Calculated properties

SevenNet-l3i5 (machine-learned potential) gives TiAlSb2 (P-4m2) a formation energy of -0.03 eV/atom.
DFT (PBEsol) predicts that Nb2Zr2TiN5 (R-3m) has a formation energy of -1.65 eV/atom.